Crystal; Symmetry; System; Functional; Remark; Result
CSe2; Pa-3; -; rVV10; -; average volume per atom 28.9 Å³/atom
Pb3SnCd2Te6; P3m1; -; OFR2; doubtful: it includes the strain energy of another functional's geometry; heat of formation -0.39 eV per atom
Hf2Pt2S6TeSe; P1; -; r2SCAN+D3(BJ); doubtful; effective mass of electrons 0.38 m_0
CdPb4S5; I4/mmm; -1% uniaxial strain along [100]; evGW@r2SCAN; -; calculated lowest direct band-gap energy E_dir 1.323 eV
Hf2OF5; Immm; -; GGA-PBEsol; -; "reflectance at 589 nm 0.510 %; refractive index at a wavelength of 589 nm 0.921; k at 589 nm 0.113; refractive index at a wavelength of 193 nm 1.751; k at 193 nm 0.391"
As4SO7; P-1; -; r2SCAN+D4; -; calculated lowest direct band-gap energy E_dir 3.677 eV
Co3Pt2Ni3; R-3m; -; EAM (force field); -; "Voigt–Reuss–Hill shear modulus 51.85 GPa; Hill-averaged Young's modulus 144.0 GPa; C11 339.6 GPa; C12 172.1 GPa; C13 136.4 GPa; C33 377.3 GPa"
LaCr2AlO6; R3; -; PBEsol+SOC; not the ground state; "maximum spin magnetic moment on a single atom 2.754 Bohr magnetons; maximum absolute local orbital moment 0.031 Bohr magnetons"